Calculated properties

1. Cr2V (001) in I4/mmm, 8.6 Å thin film: GGA-PBEsol surface energy γ 3.8 J m-2
2. CuRbFCl2 in I4/mcm: r²SCAN lattice constant a 7.439 Å, unit cell dimension c 7.795 Å